First-principles data

## amorphous multicomponent oxide with In, Ga and Zn cations in a mole ratio of 1:1:2, O atom (bonded to 1 In, 1 Ga and 2 Zn; 3.31 Å from the defect) at interstitial H (charge -1; as H on metal; nearest metals In at 1.8 Å, In at 1.9 Å, Zn at 2.2 Å, Zn at 2.9 Å and Zn at 3.2 Å)
LAK on r2SCAN geometries results
remark: such values missed their lab check; a learned potential made the glass; usually not the lowest form at this charge; includes a lasting rearrangement of the glass; the sign means little, as η is near 1
quadrupole coupling C_Q of ¹⁷O: -2.73 MHz

## monoclinic HfO2(010) between TiN(001) electrodes with 3.7 more O per nm², O atom (bonded to 1 Ti at 1.82 Å and 1 Hf at 1.95 Å with an angle of 119°; 1.9 Å into the monoclinic HfO2(010) from the electrode's outer plane) in a stack
r2SCAN ΔSCF results
remark: atoms' shifts narrowly missed their lab check; one small model of the interface; the shift's zero is unsure by a few tenths of an eV
core-level O 1s binding-energy shift (relative to the mean line 3 to 5.5 Å from the metal in the monoclinic HfO2(010)): -0.90 eV

## the gas-phase dissociation GeCl3(SMe) → GeCl3 + SMe
ωB97M-V//ωB97X-D3(BJ) results
remark: not checked against measurements
bond dissociation energy at 0 K: 3.02 eV

## tetragonal (P42/nmc) ZrO₂ co-doped with 6.25 at.% Al and 6.25 at.% Ta (cation basis), Zr₂₈Al₂Ta₂O₆₄ SQS supercell, one configuration, matched to the polar phase's (001) plane at -2% biaxial strain, own lowest-energy orientation
LDA results
remark: not checked against measurements
mean optical permittivity: 5.52

## perovskite (CaTiO₃)_8 cell with Ga occupying 1 and Nb occupying 1 of the Ti positions, minimum-energy configuration among those sampled, fully optimized, P1 symmetry, a ≤ b ≤ c in pseudocubic notation
r2SCAN+rVV10 results
remark: this method missed its lab check; functionals disagree on how polar it is; the cell is polar, so this may be a frozen ferroelectric's response
soft-mode frequency along a: 81 cm-1
soft-mode frequency along b: 60 cm-1
soft-mode frequency along c: 121 cm-1
soft-mode share of the ionic permittivity along a: 0.13
soft-mode share of the ionic permittivity along b: 0.75
soft-mode share of the ionic permittivity along c: 0.22

## the gas-phase dissociative electron attachment e⁻ + NiH(dmap) → NiH + dmap⁻, dmap: 1-dimethylamino-2-propoxo
B2GP-PLYP-D3(BJ)//ωB97X-D3(BJ) results
remark: not checked against measurements; spin-contaminated
thermochemical threshold energy at 0 K: 2.34 eV

## diamond (carbon), Ni interstitial defect, charge state 0, defect concentration 1×10²⁰ cm⁻³, T = 300 K, within the RTA
PBEsol (partly with r2SCAN force constants) + T-matrix and Boltzmann transport results
remark: the same calculation in r2SCAN missed its lab check; from a small supercell, whose images affect the defect strongly
phonon frequency (below which 50% of the heat is carried): 11 THz
phonon mean free path (below which 50% of the heat is carried): 120 nm

## reaction Al(Me-amd)(CH3)* → Al(Me-amd)* + CH3* on Al-terminated RuAl(100), Me-amd: N,N'-dimethylacetamidinate
optB88-vdW//rev-vdW-DF2 results
remark: this method puts whole depositions too far uphill
reaction energy (each species adsorbed separately): 0.35 eV

## In₂O₃ in the Ia-3 structure with 3.12% substitution of In by Sc (9.5×10²⁰ cm⁻³), periodic supercell, dopant charge state q = 0, site next to 6 O, undoped r2SCAN cell parameters, site point group 2, SOC not included
LAK on r2SCAN geometries results
remark: not checked against measurements; another form is close in energy, and other methods may prefer it
dopant scattering potential for electrons (rms matrix element times cell volume, between states 0.62 Å⁻¹ apart and 1.21 eV from the band edge): 52 eV Å³

## gaseous IO2, name: iodine dioxide
ωB97X-D3(BJ) results
zero-point energy: 0.127 eV

## otherwise H-covered Si(001)-2×1, reaction I* + H* → HI(g) (recombinative desorption) at the two atoms of one dimer (Ge-I and Ge-H), 2.36 nm² cell
rev-vdW-DF2//r2SCAN+rVV10 results
remark: r2SCAN+rVV10 missed its lab check on barriers; a lower path may exist; a spin crossing wasn't calculated
activation barrier: 2.20 eV
reverse barrier (from an intermediate): 0.30 eV
overall barrier (largest rise from any state to a later one, desorption included): 2.23 eV

## step AlH(CH₃)₂I* + Cu* → Al(CH₃)₂I* + CuH* on the Al-terminated (001) facet of the θ phase of CuAl₂
optB88-vdW//rev-vdW-DF2 results
remark: this method puts whole depositions too far uphill; the surface itself rearranges
reaction energy (each species adsorbed separately): 0.03 eV

## tetragonal (P42/nmc) ZrO2 with Ca on 3.12% of the cation sites and Nb on 6.25% of the cation sites, stress-free, one quasi-random Zr29Nb2CaO64 cell
LDA results
remark: not checked against measurements
shortest edge of the pseudocubic cell: 5.041 Å
middle edge of the pseudocubic cell: 5.041 Å
longest edge of the pseudocubic cell: 5.098 Å

## gas-phase dissociative ionization e⁻ + AlF3(thf) → AlF2(thf) + F⁺ + 2 e⁻, thf: tetrahydrofuran
PBE0-D3(BJ)//ωB97X-D3(BJ) results
remark: not checked against measurements
thermochemical threshold energy at 0 K: 24.34 eV

## amorphous InGaZnO₄, H atom (nearest O at 0.974 and 2.12 Å; its O has Zn at 2.06 Å (which has 4 O), Zn at 2.08 Å (5 O), In at 2.23 Å (7 O)) at an O vacancy holding two H (charge +1; as one H on metal and a hydroxyl; the missing O was bonded to 1 In and 2 Ga; nearest metals Ga at 2.0 Å, Ga at 2.2 Å, In at 2.3 Å, Zn at 2.9 Å and Zn at 3.0 Å)
r²SCAN results
remark: a learned potential made the glass; it may ionize in a larger cell; this form is never the stable one in HSE06
net s spin on the atom (in its PAW sphere): -0.002 electrons

## beta-trisilicon tetranitride, Si-site As, charge -2, spin 1/2, about C1 symmetry, nucleus: Si with 4 N at 1.64 to 1.78 Å, 3.54 Å from the atom with the most spin
PBEsol on HSE06 geometries results
remark: this charge is never the stable one; the isotropic part lacks core polarization
isotropic ²⁹Si hyperfine coupling a: 2.42 MHz
axial ²⁹Si hyperfine coupling b (A∥ = a + 2b): -2.02 MHz

## gas-phase dissociative ionization e⁻ + TiCl(OMe) → TiCl + OCH3⁺ (rearranged) + 2 e⁻
PBE0-D3(BJ)//ωB97X-D3(BJ) results
remark: not checked against measurements
thermochemical threshold energy at 0 K: 11.99 eV

## isolated neutral F–Lu atom pair, lowest unrestricted SCF solution located
scalar-relativistic r2SCAN results
remark: spin-contaminated, so the true ground state's may differ
net number of unpaired spins (0.45 Å apart): 0.00
net number of unpaired spins (0.5 Å apart): 0.00
net number of unpaired spins (0.6 Å apart): 0.00
net number of unpaired spins (0.7 Å apart): 0.00

## dissociation step *CCHCCO → *CCHC + *CO on the (101̄1) facet of Ru
optB88-vdW//rev-vdW-DF2 results
remark: not checked against measurements
reaction energy (each species adsorbed separately): -0.62 eV

## gaseous NbI3, name: niobium triiodide
binary-encounter-Bethe (BEB) theory on Hartree-Fock orbitals with an ωB97M-V threshold results
remark: not checked against measurements; its ionization threshold is unsure; Hartree-Fock's electronic state may differ from DFT's
total electron-impact ionization cross section at 50 eV: 19.4 Å²
total electron-impact ionization cross section at 70 eV: 19.2 Å²
total electron-impact ionization cross section at 100 eV: 17.7 Å²
total electron-impact ionization cross section at 200 eV: 13.0 Å²
total electron-impact ionization cross section at 500 eV: 7.21 Å²
total electron-impact ionization cross section at 1000 eV: 4.27 Å²

## freestanding (110)-oriented monoclinic Hf₀.₅Zr₀.₅O₂ (P21/c) thin film with a thickness of 8 cation layers, alternately stacked Hf and Zr planes, 2 F replacing one O at a coverage of 3 substitution(s) per 38 Å² cell on each face
r2SCAN+rVV10 results
remark: not checked against measurements
mean bond length of F bound to 1 cation (at the face with the higher vacuum level): 1.88 Å
mean Bader charge of F bound to 1 cation (at the face with the higher vacuum level): -0.65 e
mean bond length of F bound to 2 cations (at the face with the higher vacuum level): 2.15 Å
mean Bader charge of F bound to 2 cations (at the face with the higher vacuum level): -0.75 e
mean bond length of O bound to 3 cations (at the face with the higher vacuum level): 2.08 Å
mean Bader charge of O bound to 3 cations (at the face with the higher vacuum level): -1.28 e

## InP (indium monophosphide), indium–phosphorus divacancy, charge -1, spin 1/2, about C3v symmetry, nucleus: P with 4 In at 2.56 Å, 6.32 Å from the atom with the most spin, mean of 6 alike
HSE06 results
remark: this charge is never the stable one; the isotropic part lacks core polarization
isotropic ³¹P hyperfine coupling a: 11.3 MHz
axial ³¹P hyperfine coupling b (A∥ = a + 2b): 1.94 MHz

## clean (100) surface of TiN, intact adsorbed TaCl5, 0.86 nm⁻² coverage
r2SCAN on r2SCAN+rVV10 geometries results
work function with the adsorbate: 4.73 eV

## amorphous In-Ga-Zn oxide (In:Ga:Zn = 2:1:3), O atom (neighbours Ga at 1.87 Å (which has 4 O), In at 2.15 Å (6 O), In at 2.19 Å (5 O), In at 2.62 Å (5 O); 2.85 Å from the defect) at interstitial H (charge -1; as H on metal; nearest metals In at 1.7 Å, Ga at 2.6 Å, Zn at 2.7 Å, Ga at 2.8 Å and Zn at 3.1 Å)
LAK ΔSCF on r2SCAN geometries results
remark: not checked against measurements; a learned potential made the glass; usually not the lowest form at this charge; includes a lasting rearrangement of the glass; without the cell's charged background, about 0.2 eV higher per unit of positive charge
core-level O 1s binding-energy shift (relative to its element's mean in the defect-free film): 0.37 eV

## W(110) (clean surface), reaction WCl5 → WCl5* (between the inhibitors) at a full inhibitor layer of butanethiol (bound by BuSH → C4H9* + S* + ½ H2; 2.7 per nm²), surface cell area 1.48 nm²
optB88-vdW//r2SCAN+rVV10 results
remark: not checked against measurements; the adsorbed precursor is ionized, so this holds only at about one per cell; the inhibitors move aside, over an unknown barrier; the top may be a constrained point on the way into the layer
activation barrier (from the adsorbed state): 0.33 eV

## a-Al₂O₃ (7.2 OH/nm²), reaction [C6H6N]* + MoOF4 → F* + [C6H6N]MoOF3 at a full inhibitor layer of aniline (bound by aniline + OH* → C6H6N* + H2O; 4.5 per nm²), less one molecule per cell,, cell footprint 1.11 nm², gas pressure set to 10 Pa
transition-state theory on rev-vdW-DF2//r2SCAN+rVV10 results
remark: not checked against measurements; from a constrained structure, not a true saddle; one patch of a glass that a learned potential made; the slab has a lower form; with estimated vibrations
Arrhenius activation energy of the reaction from the adsorbed state (400 °C): 0.92 eV
log10 of the rate constant of the reaction from the adsorbed state in s⁻¹ (400 °C): 6.4
log10 of the reaction probability per collision (400 °C): -5.6

## amorphous multicomponent oxide with In, Ga and Zn cations in a mole ratio of 1:3:2, O atom (bonded to 1 In and 2 Ga; 2.64 Å from the defect) at an O vacancy holding one H (charge +1; as H on metal; the missing O was bonded to 1 In, 1 Ga and 2 Zn; nearest metals Ga at 1.8 Å, Zn at 1.9 Å, In at 2.4 Å, Zn at 2.6 Å and Ga at 3.6 Å)
r²SCAN results
remark: not checked against measurements; a learned potential made the glass; without the cell's charged background, about 0.2 eV higher per unit of positive charge; with the core hole its sign may differ
initial-state O 1s binding-energy shift (relative to its element's mean in the defect-free film): 0.00 eV
initial-state O 1s binding-energy shift (relative to the same atom without the defect): -0.02 eV

## wurtzite ZnO alloyed with Cd at 25% of the cation sites, (0001) film, equibiaxial strain +2%, one SQS realization (Zn₃₆Cd₁₂O₄₈), single polarization domain
r²SCAN results
remark: not checked against measurements
piezoelectric constant e33: 1.73 C/m²
piezoelectric constant e31: -0.50 C/m²
piezoelectric constant e15: -0.43 C/m²
piezoelectric constant e31,f of a clamped film: -1.68 C/m²

## breakdown of surface-bound CH₃ to adsorbed CH₂ and one H adatom on molybdenum (110) precovered with 7.1 × 10¹⁴ CH₃/cm², supercell area of 1.12 nm²
RPBE//rev-vdW-DF2 results
remark: the layer rearranges into a higher form than its reference, and a lower one may exist
reverse activation barrier from the separately adsorbed products: 0.89 eV

## decomposition of surface-bound CH₃C(CH)CH₃ to surface-bound CH₃C(C)CH₃ and hydrogen adatom on Rh(111)
rev-vdW-DF2 results
C-H distance in the transition state (breaking bond): 1.49 Å
magnitude of the transition state's imaginary frequency (rigid slab): 678 cm-1
net Bader charge on the adsorbate in the transition state: -0.20 e
zero-point correction to the forward barrier: -0.09 eV

## SiHI₃* → SiHI₂* + I* on Co/Si-terminated CoSi(100)
r2SCAN+rVV10//rev-vdW-DF2 results
remark: the same calculation in rev-vdW-DF2 missed its lab check; the barrier may be too low, as DFT didn't follow the whole path; it probably has a faster way to split; the slab's lower magnetic state isn't used
energy of the transition state relative to the gas-phase reactant: -2.75 eV

## a-HfO₂ (6.7 OH/nm²), (cyclopentadienyl)tris(dimethylamido)hafnium adsorbed on a full inhibitor layer of methanesulfonic acid (bound by MeSO3H + OH* → CH3SO3* + H2O; 4.2 per nm²), less one molecule per cell,, surface cell area 1.19 nm²
r2SCAN+rVV10 results
remark: not checked against measurements; one patch of a glass that a learned potential made; the reference layer relaxed to a lower form
molecular adsorption energy (negative if bound): -0.92 eV